At the DFT-r2SCAN level, an O atom (bonded to 2 In and 1 Zn; 3.39 Å from the defect) at two interstitial H from a split H2 (charge 0; as one H on metal and a hydroxyl; the metals nearest to either H are Zn at 1.7 Å, Zn at 1.8 Å, In at 2.7 Å, Zn at 2.7 Å and Zn at 2.7 Å) in amorphous In-Ga-Zn-O (In:Ga:Zn = 5:1:6) (remark: not checked against measurements; a learned potential made the glass; with the core hole its sign may differ) shows a ΔEB(O 1s, initial state) with respect to the pristine-film O average of -0.32 eV and an initial-state oxygen 1s core-electron binding energy minus that of the same atom without the defect of 0.09 eV.
At the DFT-r2SCAN level, an O atom (bonded to 1 In, 2 Ga and 1 Zn; 3.59 Å from the defect) at an O vacancy (charge 0; the missing O was bonded to 1 In, 1 Ga and 1 Zn; nearest metals In at 1.8 Å, Ga at 2.0 Å, Zn at 2.2 Å, In at 3.3 Å and In at 3.5 Å) in amorphous In-Ga-Zn-O (In:Ga:Zn = 2:3:1) (remark: not checked against measurements; a learned potential made the glass; includes a lasting rearrangement of the glass; with the core hole its sign may differ) shows a ΔEB(O 1s, initial state) with respect to the pristine-film O average of 0.04 eV and an initial-state oxygen 1s core-electron binding energy minus that of the same atom without the defect of -0.29 eV.
At the DFT-r2SCAN level, an O atom (bonded to 2 In and 1 Zn; to 3 In and 1 Zn without the defect; 3.44 Å from the defect) at an O vacancy (charge +2; the missing O was bonded to 3 In and 1 Zn; nearest metals Zn at 2.1 Å, In at 2.5 Å, In at 2.6 Å, In at 2.8 Å and Zn at 3.1 Å) in amorphous In-Ga-Zn oxide (In:Ga:Zn = 5:1:3) (remark: not checked against measurements; a learned potential made the glass; includes a lasting rearrangement of the glass; without the cell's charged background, about 0.2 eV higher per unit of positive charge; with the core hole its sign may differ) shows a ΔEB(O 1s, initial state) with respect to the pristine-film O average of -0.50 eV and an initial-state oxygen 1s core-electron binding energy minus that of the same atom without the defect of -0.10 eV.
At the DFT-r2SCAN level, an O atom (bonded to 4 Zn; 2.65 Å from the defect) at an O vacancy (charge 0; the missing O was bonded to 1 In and 3 Zn; nearest metals Zn at 1.3 Å, Zn at 1.5 Å, Zn at 2.1 Å, In at 2.6 Å and In at 3.4 Å) in amorphous In-Zn oxide (In:Zn = 1:5) (remark: not checked against measurements; a learned potential made the glass; includes a lasting rearrangement of the glass; with the core hole its sign may differ) shows a ΔEB(O 1s, initial state) with respect to the pristine-film O average of 0.36 eV and an initial-state oxygen 1s core-electron binding energy minus that of the same atom without the defect of 0.16 eV.
At the DFT-r2SCAN level, an O atom (bonded to 2 Ga and 1 Zn; 3.07 Å from the defect) at an O vacancy holding one H (charge +1; as H on metal; the missing O was bonded to 2 In and 2 Zn; nearest metals Zn at 2.0 Å, In at 2.3 Å, In at 2.3 Å, Zn at 3.0 Å and Zn at 3.1 Å) in amorphous In-Ga-Zn-O (In:Ga:Zn = 2:1:3) (remark: not checked against measurements; a learned potential made the glass; without the cell's charged background, about 0.2 eV higher per unit of positive charge; with the core hole its sign may differ) shows a ΔEB(O 1s, initial state) with respect to the pristine-film O average of 0.36 eV and an initial-state oxygen 1s core-electron binding energy minus that of the same atom without the defect of 0.18 eV.
At the DFT-r2SCAN level, an O atom (bonded to 1 In and 2 Zn; 2.28 Å from the defect) at an O vacancy (charge +2; the missing O was bonded to 2 In and 2 Zn; nearest metals Zn at 2.3 Å, In at 2.3 Å, In at 2.4 Å, Zn at 2.9 Å and Zn at 3.2 Å) in amorphous In-Ga-Zn-O (In:Ga:Zn = 1:1:2) (remark: not checked against measurements; a learned potential made the glass; includes a lasting rearrangement of the glass; without the cell's charged background, about 0.2 eV higher per unit of positive charge; with the core hole its sign may differ) shows a ΔEB(O 1s, initial state) with respect to the pristine-film O average of -0.13 eV and an initial-state oxygen 1s core-electron binding energy minus that of the same atom without the defect of 0.77 eV.
At the DFT-r2SCAN level, an O atom (bonded to 1 In, 2 Ga and 1 Zn; 2.41 Å from the defect) at an O vacancy holding two H (charge 0; as two H on metals; the missing O was bonded to 2 In, 1 Ga and 1 Zn; nearest metals Zn at 2.1 Å, In at 2.2 Å, Ga at 2.3 Å, In at 2.4 Å and In at 3.3 Å) in amorphous In-Ga-Zn-O (In:Ga:Zn = 1:2:1) (remark: not checked against measurements; a learned potential made the glass; with the core hole its sign may differ) shows a ΔEB(O 1s, initial state) with respect to the pristine-film O average of 0.36 eV and an initial-state oxygen 1s core-electron binding energy minus that of the same atom without the defect of -0.25 eV.
At the DFT-r2SCAN level, an O atom (bonded to 3 Ga; 3.67 Å from the defect) at an O vacancy holding one H (charge -1; as H on metal; the missing O was bonded to 1 In and 3 Ga; nearest metals Ga at 1.7 Å, Ga at 1.9 Å, Ga at 2.2 Å, In at 2.5 Å and Ga at 3.4 Å) in amorphous In-Ga-O with In:Ga = 1:2 (remark: not checked against measurements; a learned potential made the glass; it may ionize in a larger cell; metals trap two of the electrons, and in HSE06 such forms are almost never as stable as charge +1; without the cell's charged background, about 0.2 eV higher per unit of positive charge; with the core hole its sign may differ) shows a ΔEB(O 1s, initial state) with respect to the pristine-film O average of -0.14 eV and an initial-state oxygen 1s core-electron binding energy minus that of the same atom without the defect of -0.06 eV.